crystal & symmetry & system & functional & remark & volume [Å³/atom] \\
\hline
CoFeMn₁₀ & Cmmm, #65 & (2,2) superlattice & r²SCAN & doubtful: it relaxed to a cell whose proportions differ from the given one's by over 8% & 12.9 \\